At the r2SCAN with spin–orbit coupling level, orthorhombic MnSeO₄ (Pnma, No. 62) shows a magnetic anisotropy constant of 0.0007 MJ/m³ and a magnetic anisotropy energy of 0.0004 meV per magnetic atom.
At the r2SCAN with spin–orbit coupling level, tetragonal FeCo₇ (P4/mmm, No. 123) shows a magnetic anisotropy constant of -0.048 MJ/m³ and a magnetic anisotropy energy of -0.0033 meV per magnetic atom.
According to r2SCAN with spin–orbit coupling, tetragonal V₄SiAs₂ (I4/mcm, No. 140) has a magnetic anisotropy constant of -0.52 MJ/m³ and a magnetic anisotropy energy of -0.083 meV per magnetic atom.
At the r2SCAN with spin–orbit coupling level, tetragonal CoIr₂Al₃ (P4/mmm, No. 123) shows a magnetic anisotropy constant of 0.086 MJ/m³ and a magnetic anisotropy energy of 0.041 meV per magnetic atom.